DFT results

With PBEsol, we obtain for Ni7LiCu4 in Pmm2 a formation energy per atom of 0.01 eV per atom.
Calculations on ScPO4 in Cmcm with HSE06 (remark: doubtful: it includes the strain energy of another functional's geometry) yield a formation energy per atom of -3.09 eV per atom.
Calculations on La2AlSi in Amm2 with PET-OMat-S (machine-learned potential) yield a formation energy per atom of -0.58 eV per atom.
With SevenNet-0 (machine-learned potential), we obtain for CdZn$_{3}$SnO$_{6}$ in No. 160 a formation energy per atom of -1.35 eV per atom.
With OFR2, we obtain for HfPo in No. 225 a formation energy per atom of 0.26 eV per atom.
With TM, we obtain for Pb$_{6}$S$_{2}$SeTe$_{3}$ in No. 12 (remark: doubtful: it includes the strain energy of another functional's geometry) a formation energy per atom of -0.47 eV per atom.
Calculations on Cr$_{5}$Mo$_{2}$ in No. 139 with WC (remark: doubtful: it includes the strain energy of another functional's geometry) yield a formation energy per atom of 0.10 eV per atom.
With PBEsol, we obtain for Ir$_{2}$Ag$_{3}$ in No. 166 a formation energy per atom of 0.29 eV per atom.
With PBEsol, we obtain for La$_{4}$TiTeSe$_{2}$ in No. 139 a formation energy per atom of -1.09 eV per atom.
With PBEsol, we obtain for Be$_{2}$Zn$_{3}$S$_{4}$Te in No. 160 a formation energy per atom of -0.73 eV per atom.
With PBEsol, we obtain for Al$_{4}$NP$_{2}$As in No. 25 a formation energy per atom of -0.56 eV per atom.
With LAK, we obtain for La$_{6}$SiPb$_{2}$ in No. 38 (remark: doubtful: it includes the strain energy of another functional's geometry) a formation energy per atom of -0.55 eV per atom.
Calculations on Ta$_{2}$WTe$_{3}$S$_{3}$ in No. 8 with r2SCAN+D3(BJ) yield a formation energy per atom of -0.69 eV per atom.
Calculations on Sr$_{2}$HfPtO$_{6}$ in No. 12 with SOGGA (remark: doubtful: it includes the strain energy of another functional's geometry) yield a formation energy per atom of -2.53 eV per atom.
With HSE06, we obtain for layered perovskite La$_{2}$Ti$_{2}$O$_{7}$ in No. 4 (remark: doubtful: it includes the strain energy of another functional's geometry) a formation energy per atom of -3.50 eV per atom.
Calculations on Mg$_{2}$BiSbN$_{4}$ in No. 31 with SevenNet-l3i5+D3(BJ) (machine-learned potential) (remark: doubtful: it relaxed to a cell whose proportions differ from the given one's by over 8%) yield a formation energy per atom of -0.23 eV per atom.
Calculations on NbRh in No. 65 with HSE06 (remark: doubtful: it includes the strain energy of another functional's geometry) yield a formation energy per atom of -0.53 eV per atom.
With PBEsol, we obtain for Mg$_{3}$RuPd$_{2}$InGa$_{2}$ in No. 38 a formation energy per atom of -0.43 eV per atom.
With HSE06, we obtain for ScTe in P63/mmc (remark: doubtful: it includes the strain energy of another functional's geometry) a formation energy per atom of -1.30 eV per atom.
With HSE06, we obtain for Pb$_{2}$SnCdTe$_{4}$ in No. 166 (remark: doubtful: it includes the strain energy of another functional's geometry) a formation energy per atom of -0.39 eV per atom.
With HSE06, we obtain for Al$_{3}$BN$_{2}$P$_{2}$ in No. 156 (remark: doubtful: it includes the strain energy of another functional's geometry) a formation energy per atom of -0.75 eV per atom.
With HSE06, we obtain for WNi8 in I4/mmm a formation energy per atom of 0.14 eV per atom.
With r2SCAN+SOC, we obtain for MgZnSSe in No. 160 a formation energy per atom of -1.21 eV per atom.
Calculations on InAs$_{2}$Al$_{2}$P$_{5}$ in No. 20 with optPBE-vdW (remark: doubtful: it includes the strain energy of another functional's geometry) yield a formation energy per atom of -0.13 eV per atom.